Calculated properties

PBEsol on HSE06 geometries gives the F–Mg complex (F_i–Mg_Si) in 4H-SiC (P63mc, No. 186) (4H host, nearly Cs-symmetric S = 1/2 center at the silicon k site, net charge 0) a net spin on all the C atoms of 0.87 electrons, a net spin on all the F atoms of 0.02 electrons, a net spin on all the Mg atoms of 0.04 electrons and a net spin on all the Si atoms of 0.07 electrons.